Computed values

crystal & symmetry & case & experimental value & method & result \\
\hline
MgLa2SiO6 & C2/m, no. 12 & constrained to the MgLa2TiO6 lattice & - & DD-RSH-CAM & calculated direct gap Eg,dir 6.559 eV \\
MgZn5Se6 & Pmm2, no. 25 & - & - & DFT-HSE06 & calculated direct gap Eg,dir 2.576 eV \\
rhombohedral BiFeO3 & - & under biaxial strain of +2% in the (10-10) plane & unstrained BiFeO3 (R3c): ordered moment = 3.75 μB (for Fe) & DFT-HSE06 & calculated direct gap Eg,dir 3.670 eV; largest on-site spin moment 4.056 μ_B; strain energy Es 3.245 meV atom⁻¹; direction-averaged in-plane stress σip (positive for tension) 1.915 GPa \\
GeSi7 & I-42m, no. 121 & ε_biax = +3% in the (001) plane, all other strains zero & - & HSE03 & calculated direct gap Eg,dir 0.919 eV \\